Calculated properties

* CoPt5 [Cmmm]: r²SCAN reflectance at 450 nm 69 %, reflectance at 550 nm 70 %, reflectance at 633 nm 72 %, reflectance at 650 nm 72 %
* RbAgF3 [I4/mcm]: r²SCAN reflectance at 450 nm 6 %, reflectance at 550 nm 69 %, reflectance at 633 nm 60 %, reflectance at 650 nm 61 %
* CeMgPd [P-62m]: r²SCAN reflectance at 450 nm 46 %, reflectance at 550 nm 53 %, reflectance at 633 nm 62 %, reflectance at 650 nm 63 %